Simulation summary

We ran harmonic transition-state theory on r2SCAN+rVV10//rev-vdW-DF2 on the elementary step MoO$_{2}$Br* + * → MoO$_{2}$* + Br* on tetragonal MoSi$_{2}$(112) with Si termination (remark: the same calculation in rev-vdW-DF2 missed its lab check on barriers) and found that its log10 of the site-normalized backward rate constant in s⁻¹ at unit coverages, 300 °C is 7.4.
When tetragonal (P42/nmc) ZrO2 with La on 12.5% of the cation sites, Ce on 6.25% of the cation sites and compensating vacancies on 3.12% of the O sites (stress-free, one quasi-random Zr26La4Ce2O62 cell) is calculated with HSE06 on r2SCAN+rVV10 geometries (remark: not checked against measurements; the polar phase is strongly distorted; the tetragonal cell is distorted, and is tetragonal only on average), the HOMO offset relative to the polar orthorhombic Pca2_1 phase, with levels aligned at the anions is -0.06 eV and the conduction-band-minimum shift from the polar Pca21 phase's value, anion-aligned is 0.16 eV.
When HCOOH adsorbed on dehydrated a-SiO$_{2}$ with strained, exposed Si sites and a free OH density of 1.4 nm⁻² (coverage 0.69 per nm², reacted: split into CHO2 (on Si) and H (on O), 1 O-H bond opened) is calculated with HSE06-D3//r2SCAN+rVV10 (remark: the same calculation in r2SCAN+rVV10 missed its lab check; one small patch, and a learned potential made the glass; the surface is metastable, as it has a lower form; other products may be lower), the reaction energy for chemisorption from the gas, with reaction at the surface (negative = exothermic) is -2.86 eV.
We ran PBEsol on randomly placed Al atoms on Cu sites in Cu (space group Fm-3m) (12.0 per 100 lattice sites) and found that its N(E$_{F}$) is 0.30 states/(eV atom).
When WCl5 adsorbed on a full inhibitor layer of (dimethylamino)trimethylsilane (bound by SiMe3(NMe2) → SiC5H14N* + ½ H2; 2.0 per nm²) on bare W(110) slab (simulation cell cross-section 1.48 nm²) is calculated with transition-state theory on r2SCAN+rVV10 (remark: not checked against measurements; the inhibitors move aside, over an unknown barrier; with estimated vibrations), the Arrhenius E$_{des}$ for intact molecular desorption at 400 °C is 4.95 eV, the log10 of the frequency factor for molecular desorption in s⁻¹ at 400 °C is 17.6, the common logarithm of k$_{des}$ in s⁻¹ for the molecularly adsorbed species leaving intact at 250 °C is -30.2, the common logarithm of k$_{des}$ in s⁻¹ for the molecularly adsorbed species leaving intact at 400 °C is -19.5 and the common logarithm of k$_{des}$ in s⁻¹ for the molecularly adsorbed species leaving intact at 550 °C is -12.8.
When a C atom (bonded to O and 2 C; one of 2 alike) of intact adsorbed hexafluoroacetylacetone (enol) on fluorinated monoclinic HfO$_{2}$($\bar{1}$11) surface (18.3 F/nm²) (adsorbed at an areal density of 0.76/nm²) is calculated with HSE06 ΔSCF on r2SCAN+rVV10 geometries (remark: not checked against measurements; the surface is metastable, as it has a lower form; a bond of the surface opens), the chemical shift in C 1s binding energy against C bonded to O and 2 C in gaseous 1,1,1,5,5,5-hexafluoro-2,4-pentanedione (bonds of 1.31, 1.36 and 1.52 Å to heavy atoms) is 0.16 eV.
When an adlayer of CN on Al/Sc-terminated Al3Sc(111) (1.16 nm² cell) is calculated with rev-vdW-DF2 (remark: the surface itself rearranges; may be far too high, as forms that rebuild the surface were set aside), the work function at a coverage of 6.9 per nm² is 4.89 eV, the work function at a coverage of 7.7 per nm² is 5.10 eV and the work function at a coverage of 8.6 per nm² is 5.32 eV.
When gaseous Ta(NEt)I3 (name: (ethylimido)triiodotantalum) is calculated with binary-encounter-Bethe (BEB) theory on Hartree-Fock orbitals with an ωB97M-V threshold (remark: not checked against measurements; Hartree-Fock's electronic state may differ from DFT's), the total EI cross section (70 eV) is 26.0 Å², the total EI cross section (100 eV) is 24.4 Å², the total EI cross section (200 eV) is 18.4 Å², the total EI cross section (500 eV) is 10.4 Å² and the total EI cross section (1000 eV) is 6.21 Å².
When the fluorine interstitial in InGaZnO$_{4}$ (IGZO) (space group P2/m, #10) (Ga and Zn ordered in rows, charge 0, spin 1/2, about Cs symmetry, nucleus: In with 6 O at 2.16 to 2.25 Å, 5.15 Å from the atom with the most spin) is calculated with PBEsol on HSE06 geometries, the ¹¹⁵In nuclear quadrupole coupling constant is 200 MHz and the ∫(ρ↑ − ρ↓) dV over the atom's Voronoi cell is -0.001 electrons.
When the reaction O-H* + Mo(PhEt)2 → O-Mo(PhEt)(PhEt·H)* (Mo(PhEt)2 = bis(ethylbenzene)molybdenum) at a full inhibitor layer of ethanol (bound by EtOH + OH* → C2H5O* + H2O; 5.4 per nm²) on amorphous Al$_{2}$O$_{3}$ with 7.2 OH/nm² (simulation cell cross-section 1.11 nm²) is calculated with optB88-vdW//r2SCAN+rVV10 (remark: not checked against measurements; a spectator ligand has slipped on or left its metal; one patch of a glass that a learned potential made; the slab has a lower form), the E(adsorbed products) − E(separated reactants) is 2.14 eV.
When V_O with added H near the a-HfO$_{2}$/a-InGaZn$_{4}$O$_{7}$ interface (a-HfO$_{2}$ side of interface 1, d = 1.8 Å) is calculated with HSE06 (remark: one site in one model; the defect moves or rebonds away from this site; a lower structure may be missing; the passivant doesn't stay bonded at the defect; not checked against measurements), the detachment energy of hydrogen as a free atom when the Fermi level lies at the valence band edge of amorphous InGaZn$_{4}$O$_{7}$ is 5.39 eV, the binding energy of H relative to a free H atom (positive if bound), Fermi level at midgap of amorphous InGaZn$_{4}$O$_{7}$ is 4.15 eV and the E$_{b}$(H) at E$_{F}$ = E$_{C}$ of a-InGaZn$_{4}$O$_{7}$ (vs. free H atom, E$_{b}$ > 0 means bound) is 2.91 eV.
We ran r2SCAN+rVV10 on wz-AlN with a cation-site Lu concentration of 33.3% (film orientation (0001), -1% biaxial strain, Al$_{32}$Lu$_{16}$N$_{48}$ simulation cell, one quasi-random structure) and found that its average Born effective charge of Al perpendicular to the c axis is 2.62 e, its mean transverse (Born) effective charge Z*$_{T}$ of Al for displacement and polarization along c is 2.74 e, its average Born effective charge of Lu perpendicular to the c axis is 2.86 e, its mean transverse (Born) effective charge Z*$_{T}$ of Lu for displacement and polarization along c is 3.09 e, its average Born effective charge of N perpendicular to the c axis is -2.70 e and its mean transverse (Born) effective charge Z*$_{T}$ of N for displacement and polarization along c is -2.85 e.
When a C atom (bonded to H and 2 N) of intact adsorbed imidazole on Ru(0001) with a quarter monolayer of atomic oxygen adsorbed at hcp hollows in a (2×2) arrangement (adsorbed at an areal density of 0.99/nm²) is calculated with RPBE ΔSCF on r2SCAN+rVV10 geometries (remark: its lab check passed, but had no case like this), the C 1s binding energy (referenced to the Fermi level, calibrated to one measured line) is 285.91 eV.
We ran rev-vdW-DF2//r2SCAN+rVV10 on the reaction [C2H5S]* + Mo(CO)6 → [C2H5S]Mo(CO)5* + CO at a full inhibitor layer of ethanethiol (bound by EtSH → C2H5S* + ½ H2; 5.9 per nm²), less one molecule per cell, on bare Mo(110) slab (simulation cell cross-section 1.54 nm²) (remark: not checked against measurements; from a constrained structure, not a true saddle) and found that its ΔE‡ relative to the separated reactants is 1.04 eV and its activation barrier from the adsorbed state is 1.12 eV.
We ran PBE0-D3(BJ) on r2SCAN+rVV10 geometries on the reaction Si-O + H2O → Si-OH + H-O of one molecule with one Si-O bond in organosilicate glass (SiCOH) with one methyl group to each Si (modelled as Si22C22O33H66) (at one 1.63 Å bond picked as typical, with the attacked Si bonded to 3 O and 1 C, and the leaving O to 2 Si at an angle of 130° to the bond) (remark: the glass is a bond-switching model) and found that its calculated zone-centre energy gap of the cell prior to the molecule's arrival is 7.65 eV, its calculated band gap E$_{g}$ of the simulation cell (Γ point, pre-reactive complex) is 7.69 eV, its calculated Γ-point band gap of the cell at the transition state is 7.46 eV and its calculated cell bandgap at the Γ point after the reaction is 7.64 eV.
We ran r2SCAN on a molybdenum-for-gallium substitution in GaN (gallium(III) nitride) (total magnetic moment 1 μB for q = +2 and 2 μB for q = +1) (remark: such barriers missed their lab check, and real ones can be far lower) and found that its classical barrier for electron capture at charge state +2 (configuration-coordinate diagram) is 0.44 eV, its electron capture barrier from Marcus theory (initial charge state +2) is 0.42 eV, its classical barrier to hole trapping by the defect in charge state +1, from configuration-coordinate curves is 0.03 eV and its non-radiative hole-capture barrier by Marcus theory, starting from charge state +1 is 0.03 eV.